r2SCAN+D3(BJ) predicts that RbTaO3 (space group Pm-3m) has a lowest zone-center optical phonon frequency (negative if imaginary) of -116.4 cm-1, a one-third of the trace of the high-frequency dielectric tensor of 5.142, a n∞ (orientational average) of 2.268 and a refractive index difference ne − no of 0.000.

LDA gives Cd2HgZnSTe3 (space group Amm2) a lowest zone-center optical phonon frequency (negative if imaginary) of 12.41 cm-1.

HSE06 gives LaScNi2Sn2 (space group P-3m1) ([11-20]–[0001] shear strain: +2.25%) a lowest zone-center optical phonon frequency (negative if imaginary) of 87.57 cm-1.

HSE06 predicts that BaRhCoP2 (space group I-4m2) has a lowest zone-center optical phonon frequency (negative if imaginary) of 92.57 cm-1.

r2SCAN gives Pb3CdSe2Te2 (space group R3m) a lowest zone-center optical phonon frequency (negative if imaginary) of 32.98 cm-1.

r2SCAN gives Co2HfSi2 (space group I4/mmm) (+2% biaxial strain in the (110) plane, other dimensions held) a lowest zone-center optical phonon frequency (negative if imaginary) of 123.5 cm-1.

r2SCAN predicts that AsTe2 (space group C2/m) (+4.5% shear strain between [001] and [010]) has a lowest zone-center optical phonon frequency (negative if imaginary) of 38.35 cm-1.

PBEsol gives BaRh2Mg3 (space group P6/mmm) a lowest zone-center optical phonon frequency (negative if imaginary) of 64.47 cm-1.

PET-OMAD-S (machine-learned potential) predicts that Ca2Zn2SiAs (space group P-6m2) has a lowest zone-center optical phonon frequency (negative if imaginary) of -40.51 cm-1.

PBEsol predicts that GeMg4SeTe4 (space group I4/mmm) (at 4 GPa) has a lowest zone-center optical phonon frequency (negative if imaginary) of -77.37 cm-1.

PBEsol predicts that Sr2CdSb2 (space group Cmc21) ([001] axis strained uniaxially by -1%) has a lowest zone-center optical phonon frequency (negative if imaginary) of 51.00 cm-1.

PBEsol gives AlSbO4 (space group P3121) a lowest zone-center optical phonon frequency (negative if imaginary) of 28.94 cm-1, a one-third of the trace of the high-frequency dielectric tensor of 3.036, a n∞ (orientational average) of 1.742 and a refractive index difference ne − no of 0.022.